{"formula": "Cu3NiAl6", "sg": "Amm2", "xc": "PET-OMat-S (machine-learned potential)", "E_form [eV per atom]": -0.22}
{"formula": "Ir7In", "sg": "Fm-3m", "xc": "HSE06", "remark": "doubtful: it includes the strain energy of another functional's geometry", "E_form [eV per atom]": -0.01}
{"formula": "ordered MoPtSe3.5Te0.5", "sg": "P3m1", "xc": "MS0", "remark": "doubtful: it includes the strain energy of another functional's geometry", "E_form [eV per atom]": -0.27}
{"formula": "ordered Mg0.4Cd0.4Zn0.2Te", "sg": "R3m", "xc": "SCAN+rVV10", "remark": "doubtful: it includes the strain energy of another functional's geometry", "E_form [eV per atom]": -0.48}